Calculated properties

Calculations on Sr3Mg4Si4 (space group Immm) with r2SCAN meta-GGA yield an interband onset of 0.68 eV, a sunlight absorbed by an opaque piece of 53 %, a daylight through a 10 nm film of 16 %, a width of hyperbolic range of 0.12 eV and a mean interband ε2 from 800 to 2500 nm of 2.3.
With r2SCAN meta-GGA, we obtain for BaLa2Ta2N6 (space group I4/mmm) an interband onset of 1.10 eV, a sunlight absorbed by an opaque piece of 71 %, a daylight through a 10 nm film of 63 %, a width of hyperbolic range of 0.00 eV and a mean interband ε2 from 800 to 2500 nm of 1.5.
Calculations on intermetallic TiRhZnAl (space group F-43m, No. 216) with r2SCAN meta-GGA yield an interband onset of 0.97 eV, a sunlight absorbed by an opaque piece of 44 %, a daylight through a 10 nm film of 23 % and a mean interband ε2 from 800 to 2500 nm of 20.
With r2SCAN meta-GGA, we obtain for Tl₄PbCdO₈ (thallium lead cadmium oxide) (space group R3m, No. 160) an interband onset of 0.34 eV, a sunlight absorbed by an opaque piece of 73 %, a daylight through a 10 nm film of 93 %, a width of hyperbolic range of 0.00 eV and a mean interband ε2 from 800 to 2500 nm of 15.
Calculations on HgGeS (space group Pmmn, No. 59) with r²SCAN+rVV10 yield an interband onset of 0.85 eV, a sunlight absorbed by an opaque piece of 52 %, a daylight through a 10 nm film of 15 %, a width of hyperbolic range of 0.00 eV and a mean interband ε2 from 800 to 2500 nm of 4.7.
Calculations on Y₂CTe (space group R3m, No. 160) with r2SCAN meta-GGA yield an interband onset of 0.57 eV, a sunlight absorbed by an opaque piece of 65 %, a daylight through a 10 nm film of 48 %, a width of hyperbolic range of 0.00 eV and a mean interband ε2 from 800 to 2500 nm of 5.5.
With r²SCAN+rVV10, we obtain for Tl₄TeSe₄ (space group C2/m, No. 12) an interband onset of 0.62 eV, a sunlight absorbed by an opaque piece of 49 %, a daylight through a 10 nm film of 15 %, a width of hyperbolic range of 0.00 eV and a mean interband ε2 from 800 to 2500 nm of 5.0.
With r²SCAN+rVV10, we obtain for CaIn₂Sb₂ (calcium indium antimonide) (space group P6₃/mmc, No. 194) an interband onset of 1.06 eV, a sunlight absorbed by an opaque piece of 57 %, a daylight through a 10 nm film of 24 %, a width of hyperbolic range of 0.00 eV and a mean interband ε2 from 800 to 2500 nm of 1.0.
Calculations on Ba₂CuSbO₆ (space group I4/mmm, No. 139) with r2SCAN meta-GGA yield an interband onset of 0.58 eV, a sunlight absorbed by an opaque piece of 68 %, a daylight through a 10 nm film of 64 %, a width of hyperbolic range of 0.00 eV and a mean interband ε2 from 800 to 2500 nm of 8.0.
Calculations on intermetallic RuAl₂ (space group I4/mmm, No. 139) with r2SCAN meta-GGA yield an interband onset of 0.61 eV, a sunlight absorbed by an opaque piece of 56 %, a daylight through a 10 nm film of 29 %, a width of hyperbolic range of 0.00 eV and a mean interband ε2 from 800 to 2500 nm of 4.3.
With r²SCAN+rVV10, we obtain for 1T-TiSeS an interband onset of 0.32 eV, a plasmonic quality −ε1/ε2 at 633 nm of 0.23, a sunlight absorbed by an opaque piece of 58 %, a daylight through a 10 nm film of 49 %, a width of hyperbolic range of 0.00 eV and a mean interband ε2 from 800 to 2500 nm of 13.
Calculations on TlAg₂AsSe₄ (space group I222, No. 23) with r²SCAN+rVV10 yield an interband onset of 1.05 eV, a sunlight absorbed by an opaque piece of 68 %, a daylight through a 10 nm film of 49 %, a width of hyperbolic range of 0.00 eV and a mean interband ε2 from 800 to 2500 nm of 1.1.